Simulation summary

cubic ZrNbTc₂ (Fm3̄m) by r2SCAN → bulk modulus 215 GPa
monoclinic Al₄Ge₂O₈(OH)F₃ (Pc), gap: HSE06, wavelength: 589, thickness: 500 by r2SCAN with independent particles and HSE06's gap, at 589 nm → refractive index n at 589 nm (below the direct band gap) 1.66, birefringence at 589 nm (if below the direct band gap) 0.007
Hg2In2S (R-3m), (01-18) surface by r2SCAN+rVV10 → E_vac − EF 4.10 eV
naldrettite (Pd₂Sb), (130) surface plane by r2SCAN → surface formation energy 0.93 J m-2